With HSE06+D3(BJ)//r²SCAN+rVV10, we obtain for a 6-atom rhodium nucleus on the surface of monolayer MoSe2 (lowest-energy structure found, unreacted with the surface) (remark: the same calculation in r2SCAN+rVV10 missed its lab check; rests on an intact structure that is metastable against reacting with the surface) a fragmentation energy into adsorbed clusters of 4 and 2 atoms of 1.68 eV.
Calculations on an N dangling bond (backed by two Si and one Al) near the interface of Si3N4 on the polar faces of Al0.25Ga0.75N (1.2 Å into the amorphous Si3N4 from interface 1, the metal face, (0001), of Al0.25Ga0.75N against Si3N4, total charge +1, reaction: N-H + H on an anion → bare N + H2) with r²SCAN + transition-state theory with a kT/h prefactor (remark: one path at one site in one model; an end point may not be fully relaxed; more than one step, with one saddle converged; a lower spin state wasn't relaxed; no saddle lies above both ends; not checked against measurements) yield a common logarithm of the forward rate coefficient in s⁻¹, with zero-point correction, at 125 °C of -37.0 and a common logarithm of the forward rate coefficient in s⁻¹, with zero-point correction, at 400 °C of -16.4.
With RPBE//rev-vdW-DF2, we obtain for Si2Cl6* → 2 SiCl3* on Co/Si-terminated CoSi(100) a transition-state energy relative to the gas-phase reactant of 0.61 eV.
With HSE06 + one-dimensional multiphonon theory, we obtain for the Si_Zr defect in monoclinic zirconium(IV) oxide (μ_tot(q = -1) = 1 μB, μ_tot(q = -2) = 0 μB) (remark: such values missed their lab check badly, and real capture can be far faster) a direct MPE electron capture cross section at 300 K (initial charge -1) of 7.1e-17 cm², a direct MPE electron capture cross section at 150 K (initial charge -1) of 1.3e-17 cm², a direct MPE electron capture cross section at 450 K (initial charge -1) of 1.8e-16 cm², a direct multiphonon rate coefficient for electron capture at T = 300 K into the defect with initial charge q = -1 of 4.8e-10 cm³/s and an apparent activation energy for thermally activated electron capture, from σ_n(T) near 300 K, capture at charge -1 of 0.06 eV.
With r²SCAN+rVV10//rev-vdW-DF2, we obtain for (CH3)3CNH adsorbed on the Mo (321) facet (remark: the same calculation in rev-vdW-DF2 missed its lab check) a formation energy taking CH4(g), NH3(g) and H2(g) as reference states of 0.75 eV.
Calculations on the gas-phase ion-pair formation e⁻ + CrO2H2 → CrO2H⁺ (rearranged) + H⁻ + e⁻ with r²SCAN-D4//ωB97X-D3(BJ) (remark: not checked against measurements; the double hybrid and the other functionals disagree) yield a thermodynamic threshold energy at 0 K of 9.39 eV.
With transition-state theory on optB88-vdW//r²SCAN+rVV10, we obtain for tricarbonyl(cycloheptatriene)molybdenum adsorbed on a full inhibitor layer of butylphosphonic acid (bound by BuPO3H2 + OH* → PC4H10O3* + H2O; 3.4 per nm²), less one molecule per cell, on a-SiO2 (4.1 OH/nm²) (slab cell with a surface area of 1.45 nm²) (remark: not checked against measurements; one patch of a glass that a learned potential made; the slab has a lower form; with estimated vibrations) an activation energy for molecular desorption from the Arrhenius equation at 250 °C of 0.91 eV, a log10 k_des (k_des in s⁻¹) for desorption of the intact molecule at 150 °C of 7.0, a log10 k_des (k_des in s⁻¹) for desorption of the intact molecule at 250 °C of 9.1 and a log10 k_des (k_des in s⁻¹) for desorption of the intact molecule at 350 °C of 10.5.
With HSE06 (partly with r²SCAN force constants) + T-matrix and Boltzmann transport, we obtain for the Zr_Si defect in 4H-carborundum (4H, Si(k) site, neutral charge state, defect concentration 1×10²⁰ cm⁻³) (remark: the same calculation in r2SCAN missed its lab check; from a small supercell, whose images affect the defect strongly) a mean inverse phonon lifetime at 2 THz from the defect mass difference alone of 0.43 ns⁻¹, a mean inverse phonon lifetime at 3 THz from the defect mass difference alone of 2.9 ns⁻¹, a mean inverse phonon lifetime at 4 THz from the defect mass difference alone of 15 ns⁻¹, a mean inverse phonon lifetime at 6 THz from the defect mass difference alone of 280 ns⁻¹, a mean inverse phonon lifetime at 8 THz from the defect mass difference alone of 95 ns⁻¹ and a mean inverse phonon lifetime at 12 THz from the defect mass difference alone of 59 ns⁻¹.
Calculations on the reaction CH3CHO* → CH3CO* + H* on Al/Rh-terminated RhAl(110) with harmonic transition-state theory on RPBE//rev-vdW-DF2 yield a lg(k_fwd/s⁻¹) at 200 °C of 10.7, a lg(k_fwd/s⁻¹) at 300 °C of 11.2, a lg(k_fwd/s⁻¹) at 400 °C of 11.6, a log10 of the reverse reaction rate per site in s⁻¹ at unit coverages and 300 °C of 4.0 and a log10 of the fraction of gas-phase collisions with the surface that lead to reaction at 300 °C of -6.5.
Calculations on the reaction H* + H* → H2(g) (recombinative desorption) at neighbouring atoms of two dimers in one row (Si-H and Sn-H) on otherwise uncovered silicon (001) surface with 2×1 periodicity (lateral cell area of 2.36 nm²) with r²SCAN+rVV10 (remark: a state with two lone dangling bonds may have a lower, spin-polarized form) yield a difference in zero-point energy between the separated products and the reactant state (products minus reactant) of -0.13 eV.
Calculations on the reaction Al(hfac)2* + Hhfac(g) → Al(hfac)3* + H* (on O) at a top Al atom (originally bonded to 3 O) on bare a-Al2O3 slab (A = 1.11 nm² per surface cell) with RPBE//r²SCAN+rVV10 (remark: not checked against measurements; a state may be metastable; crowded by its periodic images; one patch of a glass that a learned potential made) yield a ligand uptake energy (negative = exothermic) of 0.22 eV.
With scalar-relativistic r²SCAN, we obtain for a two-atom system of uncharged O and As in free space (ΔE = E_pair − ΣE_atom, lowest electronic state identified) (remark: not checked against measurements) an interatomic potential at 1 Å of 33.24 eV, an interatomic potential at 1.1 Å of 15.70 eV, an interatomic potential at 1.2 Å of 5.526 eV, an interatomic potential at 1.3 Å of -0.167 eV and an interatomic potential at 1.4 Å of -3.158 eV.